{"compound": "water-induced Si–Si bond scission in the Si(SiH3)(OH)F-SiH3 cluster model of silicon in aqueous solution", "system": "model with 3 extra explicit waters, reacting associatively in pure water", "method": "ωB97M-V/SMD//B3LYP-D4", "remark": "this method missed its lab check", "G_rel of the reactant complex (RC) at 25 °C, with the infinitely separated reactants set to zero [kJ/mol]": 13.2, "ΔG(separated reactants → TS1) for Si-O formation with 2 H transfers at 25 °C [kJ/mol]": 59.9, "Gibbs free energy change for forming the intermediate adduct from the separated reactants at 25 °C [kJ/mol]": 58.6, "G_rel of TS2 (Si–Si scission + 3 H transfers, 25 °C, zero at isolated reactants) [kJ/mol]": 80.4, "Gibbs free energy of the product complex relative to the separated reactants at 25 °C [kJ/mol]": -109.8}